Calculated properties

We ran DD-RSH-CAM on Ge-site W (W(Ge)) in α-quartz GeO2 [P3121] (remark: spin-orbit coupling matters here, and is left out; less sure for a partly filled d or f shell; the host's gap may be too wide) and found that its (2+/1+) level relative to the valence band maximum is 4.68 eV, its (2+/1+) level's depth below the conduction band minimum is 3.99 eV, its (1+/0) level relative to the valence band maximum is 6.28 eV and its (1+/0) level's depth below the conduction band minimum is 2.39 eV.

We ran r2SCAN+rVV10 on N on S's site in free-standing monolayer MoS2 (2H) under 2% biaxial compression (remark: such values missed their lab check) and found that its (1+/0) level relative to the valence band maximum is -0.25 eV, its (1+/0) level's depth below the conduction band minimum is 2.28 eV, its Fermi-level position of the +1/0 charge-state transition, with the vacuum level as zero is -6.36 eV, its (0/1-) level relative to the valence band maximum is 0.86 eV, its (0/1-) level's depth below the conduction band minimum is 1.17 eV and its Fermi-level position of the 0/-1 charge-state transition, with the vacuum level as zero is -5.24 eV.